Q: What does SevenNet-l3i5 (machine-learned potential) give for AlIn₃ScN₅ in R3m (+1% uniaxial strain along [1-100])?
A: The energy relative to the unstrained cell is 0.674 meV/atom and the uniaxial stress, positive in tension is 1.479 GPa.

Q: What does PBEsol+U give for Bi₂TmO₄Br in P4/mmm (-1.5% biaxial strain in the (001) plane)?
A: The energy relative to the unstrained cell is 5.331 meV/atom and the mean in-plane stress, positive in tension is -3.602 GPa.

Q: What does rev-vdW-DF2 give for AlPdMg₅ in P4/mmm?
A: The formation energy is -0.2 eV/atom.

Q: What does r2SCAN meta-GGA give for Lu₂TeSeH₂ in P6̄m2?
A: The calculated band gap is 1.9 eV.

Task: estimate the r2SCAN meta-GGA result for BiAuCaSr in F4̄3m (remark: without LO-TO splitting).
Answer: highest zone-center phonon 144 cm-1

Q: What does PBEsol+D3(BJ) give for K2NiF4-type Ca₂SiO₄?
A: The mean electronic relative permittivity is 3.796, the long-wavelength refractive index (mean over directions) is 1.948 and the birefringence (extraordinary less ordinary index) is 0.006.
When Ca2SiO4 (β (larnite), P21/c) is measured, the refractive index is 1.715 (at 589 nm). When Ca2SiO4 (β, P21/c) is measured, the size of the birefringence is 0.016.

Task: estimate the AM05 result for SbRh₃ in Pm3̄m.
Answer: density of states within about 0.2 eV of the Fermi level 0.622 states/eV per atom and mean Fermi velocity 3.169 10⁵ m/s

Q: What does BEEF-vdW give for CoTe₅ in P2/m (remark: doubtful)?
A: The volume is 31 Å³/atom.